Simulation summary

Mg3Hf5ZrIn3 (P-1) was studied in DFT-LDA (remark: doubtful: it includes the strain energy of another functional's geometry), where its energy of mixing from MgZr2In and MgHf2In in the P4/mmm structure equals -0.185 meV/atom.